{"compound": "MnCo3B4", "space_group": "Pm, monoclinic", "method": "r²SCAN, quasi-harmonic to first order", "average linear CTE at room temperature (r2SCAN) [ppm/°C]": 10.0, "r²SCAN mean coefficient of linear thermal expansion (CLTE) between 300 and 1000 K [ppm/°C]": 11.7, "Grüneisen γ (300 K, r²SCAN)": 1.94, "constant-volume thermal pressure coefficient at room temperature from the r2SCAN functional [MPa/K]": 7.61}